AlVN2 [P63/mmc], (10-11) surface | DFT-r2SCAN (remark: may be polar) | surface energy γ 2.76 J/m^2
Ca5GeP2 [P2_1/m, No. 11] | DFT-r2SCAN | volume per atom 26.6 Å³ per atom
MgW2MoN6 [P6_3/mmc, No. 194] | DFT-HSE06 | computed E_g (direct) 1.95 eV
Y5C [P6_3/mmc, No. 194] | DFT-r2SCAN (remark: the magnetic order is undecided) | magnetization M 0.07 Bohr magnetons per atom
Cu3SnO5 [P1, No. 1] | r²SCAN+rVV10 | formation enthalpy -1.02 eV/atom
LaPd6Si3 [Cmcm, No. 63] | DFT-r2SCAN | volume per atom 16.4 Å³ per atom
BeMo2CN2 [R3m, No. 160] | DFT-r2SCAN | elastic shear modulus 182 GPa | E-modulus 457 GPa
ZrVTe4 [P-1] | r²SCAN+rVV10 | max. atomic moment 2.26 Bohr magnetons | μ_0M 0.15 T | unsigned degree of spin polarisation at E_F 41 % | energy of the lowest non-ferromagnetic order relative to the ferromagnetic state 23 meV per magnetic atom
MgScZrN3 [Imm2], (010) surface | DFT-r2SCAN | surface energy γ 1.32 J/m^2
η-manganese(II) nitride (114) surface | DFT-r2SCAN | electron work function 3.74 eV
spinel MnSc2Se4 | r²SCAN+rVV10 | crystal density 4.51 g/cc | cohesive energy of the solid 4.92 eV/atom
B2Te3S6 [R-3c, No. 167] | DFT-HSE06 | computed electronic band gap 1.14 eV